the product complex of the gas-phase ligand exchange PtF6 + AlCl3 → PtClF5 + AlCl2F, triplet | ωB97X-D3(BJ) | d(Pt–F) for the bond broken by the reaction: 4.15 Å | MBO of the Pt–F bond that breaks in the reaction: 0.00 | d(Al–Cl) for the bond broken by the reaction: 2.44 Å | MBO of the Al–Cl bond that breaks in the reaction: 0.49 | distance between the Pt and Cl atoms that become bonded in the reaction: 2.28 Å | MBO(Pt–Cl) for the bond formed during the reaction: 0.74